First-principles data

Calculations on Fm-3m NbC (100) on Pm-3m ScAl3 (100) with r²SCAN+rVV10 yield a work of separation of 1.95 J/m², a shortest distance across of 2.12 Å and a contact potential of -0.0622 eV.
Calculations on Cmcm Y3Ge4(001) on Fm-3m SrO(100) with r²SCAN+rVV10 with HSE06 band edges (remark: this method failed a lab check: a barrier's change between two metals on one substrate) yield an electron barrier of 0.934 eV and a hole barrier of 3.84 eV.
With r²SCAN+rVV10 with HSE06 band edges, we obtain for Pm-3m CsHgF3(100) on Ia-3 In2O3(100) a valence offset (film less substrate) of 0.293 eV and a conduction offset (film less substrate) of 0.0215 eV.
Calculations on Fm-3m KI (100) on Fm-3m Cs2PtCl6 (100) with r²SCAN+rVV10 yield a work of separation of 0.138 J/m², a shortest distance across of 3.66 Å and an interface dipole of 0.452 eV.
With r²SCAN+rVV10, we obtain for P6/mmm HfB2 (0001) on Fm-3m NbN (100) a work of separation of 3.57 J/m², a shortest distance across of 2.22 Å and a contact potential of 3.04 eV.
Calculations on the (101) surface of V5B6 in Cmmm with r2SCAN yield a surface energy of 3.38 J/m².
With r²SCAN+rVV10, we obtain for Fm-3m BaTe (100) on R-3m Bi2Se3 (0001) a work of separation of 0.358 J/m², a shortest distance across of 3.56 Å and an interface dipole of -0.469 eV.
With HSE06 + spin-orbit coupling, we obtain for In0.375Ga0.625As0.0625Sb0.9375/AlSb on In0.125Al0.875Sb(001) an electron barrier from the first layer into the second of 0.771 eV, a hole barrier from the first layer into the second of 0.445 eV, a calculated first layer's gap of 0.246 eV and a calculated second layer's gap of 1.46 eV.
With r²SCAN+rVV10, we obtain for R-3c RhF3 (01-12) on R-3c TeO3 (01-12) a work of separation of 2.78 J/m², a shortest distance across of 1.96 Å and an interface dipole of -0.212 eV.
Calculations on Pnma LaYO3(100) on R-3m KDyS2(10-14) with r²SCAN+rVV10 yield a work of separation of 0.987 J/m², a shortest distance across of 2.15 Å and an interface dipole of -0.202 eV.
Calculations on the Fm-3m BaF2 (110)/Pmc21 ScAlN2 (110) [wurtzite (10-10)] heterointerface with r²SCAN+rVV10 with HSE06 band edges yield a valence offset (film less substrate) of -4.26 eV and a conduction offset (film less substrate) of 0.366 eV.
With r²SCAN+rVV10, we obtain for Fm-3m Au(111) on R-3 ZnPdF6(0001) a shortest distance across of 2.63 Å and an interface dipole of -3.06 eV.
Calculations on P63mc InN (0001)A on Fm-3m HfO2 (111) with r²SCAN+rVV10 yield a work of separation of 0.954 J/m², a shortest distance across of 1.49 Å and an interface dipole of 0.689 eV.
With r²SCAN+rVV10, we obtain for Fm-3m NbN (100) on Pmmn CuTe (001) a work of separation of 1.11 J/m², a shortest distance across of 2.99 Å and a contact potential of -1.63 eV.
With r²SCAN+rVV10 with HSE06 band edges, we obtain for P63mc BeO(10-10) on P4/n SrBr2(100) a valence offset (film less substrate) of -1.94 eV and a conduction offset (film less substrate) of 2.15 eV.
Calculations on the Fm-3m NaF (100)/P63/mmc LiO (0001) heterointerface with r²SCAN+rVV10 with HSE06 band edges yield a valence offset (film less substrate) of -3.34 eV and a conduction offset (film less substrate) of 1.13 eV.
Calculations on Immm CsS (011) on P-4m2 AlGaAs2 (100) [zincblende (110)] with r²SCAN+rVV10 yield a work of separation of 0.457 J/m², a shortest distance across of 2.47 Å and an interface dipole of -2.22 eV.
With r²SCAN+rVV10, we obtain for P63/mmc Ti3Al (0001) on F-43m CuBr (110) (remark: this method failed a lab check: work of separation) a work of separation of 2.45 J/m².
Calculations on Fm-3m LiBr (100) on Amm2 BaTiO3 (100) with r²SCAN+rVV10 yield a work of separation of 0.895 J/m², a shortest distance across of 2.13 Å and an interface dipole of 1.26 eV.
Calculations on the Pd2Si/Ge (110) metal-semiconductor junction with r2SCAN yield an interface energy of 0.732 J/m².
With r2SCAN, we obtain for TiAl5O9 in P-1 (remark: the crystal is unstable) an energy given off on taking up solid Ni of 0.50 eV per Ni atom.
Calculations on Cd2Sr2SbAsF2 in Pmma (carriers: holes) with HSE06 with spin-orbit coupling where it matters, averaged at 300 K, over all directions yield a mean hole mass in HSE06 of 0.47 mₑ.
With r²SCAN+rVV10 with HSE06 band edges, we obtain for the Amm2 BaTiO3 (100)/P-4m2 AlInAs2 (100) [zincblende (110)] heterointerface a valence offset (film less substrate) of -2.93 eV and a conduction offset (film less substrate) of -0.817 eV.
Calculations on the Al (111)/ML MoSe2 contact with r²SCAN+rVV10 with HSE06 band edges (remark: this method failed a lab check: a barrier's change between two contacts, against spectra) yield an electron barrier of 0.492 eV and a hole barrier of 1.31 eV.